Calculated properties

compound & symmetry & theory & remark & energy of mixing from RbScC2O6 and RbScC2S6 in the R-3 structure [meV/atom] \\
\hline
triclinic RbScC₂S₄O₂ & P1̄, No. 2 & DFT (PBEsol) & doubtful: the cell and its end members may not have kept one structure & 10.86 \\